| Crystal | Symmetry | Case | Method | Remark | Result |
|---|---|---|---|---|---|
| amorphous In-Ga-Zn oxide (In:Ga:Zn = 3:1:2) | - | O atom (neighbours Ga at 1.89 Å (which has 4 O), Zn at 2.00 Å (3 O), In at 2.20 Å (6 O), In at 2.41 Å (6 O); 2.61 Å from the defect) at an O vacancy holding one H (charge +1; as H on metal; the missing O was bonded to 3 In and 1 Zn; nearest metals Zn at 1.7 Å, In at 2.2 Å, In at 2.5 Å, In at 2.6 Å and In at 3.4 Å) | LAK ΔSCF on r2SCAN geometries | not checked against measurements; a learned potential made the glass; includes a lasting rearrangement of the glass; without the cell's charged background, about 0.2 eV higher per unit of positive charge | XPS chemical shift ΔE_b of the O 1s level relative to its mean in the defect-free film 0.38 eV |
| the reaction CFO* → CO* + F* on W(110) | - | - | rev-vdW-DF2 | this method missed its lab check | barrier height from the adsorbed reactant to the transition state 0.28 eV |
| SiHMe3 adsorbed on fluorinated monoclinic ZrO2(-111), with 18.0 F per nm² | - | coverage 0.75 per nm², intact | rev-vdW-DF2//r2SCAN+rVV10 | not checked against measurements; the surface is metastable, as it has a lower form; a bond of the surface opens | adsorption energy E_ads (negative = exothermic) -0.69 eV |
| gas-phase dissociation GaMe(dmae) → GaMe + dmae | - | dmae: 2-dimethylaminoethoxo | PBE0-D3(BJ)//ωB97X-D3(BJ) | not checked against measurements | BDE at 0 K 2.70 eV |
| silicon | Fd3̄m, cubic | stretched along [100] with all other stress components relaxed to a constant 8 GPa hydrostatic pressure, stress and strain in excess of their hydrostatic values | r²SCAN | - | lateral strain ε_lat normal to the plane containing the load axis and [010] at 1% longitudinal tensile strain -0.3 %; lateral strain ε_lat normal to the plane containing the load axis and [010] at 2.5% longitudinal tensile strain -0.8 %; lateral strain ε_lat normal to the plane containing the load axis and [010] at 5% longitudinal tensile strain -1.5 %; lateral strain ε_lat normal to the plane containing the load axis and [010] at 7.5% longitudinal tensile strain -2.1 %; lateral strain ε_lat normal to the plane containing the load axis and [010] at 10% longitudinal tensile strain -2.7 %; lateral strain ε_lat normal to the plane containing the load axis and [010] at 12.5% longitudinal tensile strain -3.3 % |
| β-Si₃N₄(0001) slab capped with 6.0 NH₂/nm² and 6.0 NH/nm² | - | etch step (*N)HfF3 + H2O(g) → *NH + HfF3(OH)(g) (H2O breaking the last Hf-N back bond; once the site has reacted with 2 HF; Hf in place of the reacting Si atom; the site also has a dative bond to *NH2), in-plane cell area of 1.50 nm² | transition-state theory on RPBE//r2SCAN+rVV10 | r2SCAN+rVV10 missed its lab check on barriers; the products lie above the transition state | log10 of the forward rate per vacant site (s⁻¹) from the gas at a reactant partial pressure of 1 Torr and 25 °C -11.2; log10 of the forward rate per vacant site (s⁻¹) from the gas at a reactant partial pressure of 1 Torr and 250 °C -5.9; log10 of the forward rate per vacant site (s⁻¹) from the gas at a reactant partial pressure of 1 Torr and 600 °C -3.0 |
| gaseous BMe(OH) | - | name: hydroxo(methyl)boron | ωB97M-V//ωB97X-D3(BJ) | - | B 2p contribution to the orbital from which the electron is removed in vertical ionisation 46 %; B 2s contribution to the orbital from which the electron is removed in vertical ionisation 24 %; O 2p contribution to the orbital from which the electron is removed in vertical ionisation 9 %; H 1s contribution to the orbital from which the electron is removed in vertical ionisation 6 %; contribution from outside the free atoms' occupied shells to the orbital emptied by vertical ionisation 9 %; r_rms of the orbital vacated on vertical ionisation 1.5 Å |
| gaseous TeBr | - | name: tellurium monobromide | ωB97X-D3(BJ) | - | stockholder (Hirshfeld) charge on Te 0.09 e; stockholder (Hirshfeld) charge on Br -0.09 e; integrated spin density on the Te atom (Hirshfeld partitioning) 0.89; integrated spin density on the Br atom (Hirshfeld partitioning) 0.11 |